TiN, (11-20) film, with a thickness of about 7 Å / GGA-PBEsol / work function φ 3.90 eV